HSE06 hybrid DFT predicts that KCd$_2$AtO$_6$ (space group R3, rhombohedral) has a computed minimum direct energy gap of 1.81 eV, a computed band gap with SOC of 1.79 eV and a computed lowest direct bandgap including spin-orbit interaction of 1.84 eV.
HSE06 hybrid DFT gives Li$_4$ZnTeO$_6$ (space group C2, monoclinic) a computed minimum direct energy gap of 4.93 eV, a computed band gap with SOC of 4.78 eV and a computed lowest direct bandgap including spin-orbit interaction of 4.94 eV.
HSE06 hybrid DFT gives SrI$_2$·H$_2$O (space group Pnma, orthorhombic) a computed minimum direct energy gap of 4.77 eV, a computed band gap with SOC of 4.47 eV and a computed lowest direct bandgap including spin-orbit interaction of 4.47 eV.
r2SCAN+U predicts that Ca$_2$CeNbO$_6$ (space group Pc, monoclinic) has a computed minimum direct energy gap of 1.31 eV.